DFT results

With HSE06, we obtain for Pd2AgGa (space group P4/mmm) a theoretical band gap of 0.00 eV.

Calculations on SnHg3Mg4S6Te2 (space group I4mm) with r2SCAN yield a density of 5.583 g/cm³, a mean distance to the nearest neighbour of 2.630 Å, a lattice constant a of 5.299 Å, a lattice constant c of 26.80 Å, a mean distance from Hg to its 4 nearest neighbours of 2.730 Å and a mean distance from Sn to its 4 nearest neighbours of 2.974 Å.